First-principles data

HSE06 predicts that tetragonal K2BrCl in #123 (remark: doubtful: it includes the strain energy of another functional's geometry) has a KCl–KBr mixing energy (Fm-3m endmembers as reference) of 9.526 meV per atom.